Ba3TaNbO8 (R3m) | DFT-PBEsol (remark: doubtful: the cell and its end members may not have kept one structure) | enthalpy of mixing ΔH_mix from the R-3m end members Ba3Nb2O8 and Ba3Ta2O8 0.027 meV per atom